Simulation summary

ZrS2 (P63/mmc), sheet, 1 layer
functional: vdW-DF
calculated minimum vertical band gap: 1.217 eV

TiPtSi (F-43m), (110) facet, 8.3 Å film
functional: revPBE
E_vac − E_VBM: 4.0 eV

orthorhombic barium hydride
functional: GGA-PBEsol
formation energy per atom: -0.5 eV/atom
experiment: formation enthalpy = -40.9 kcal/mol (298 K)

Hf2ZrC3 (P-3m1), (10-10) surface, 11.4 Å film
functional: PW91
calculated band-gap energy: 0.0 eV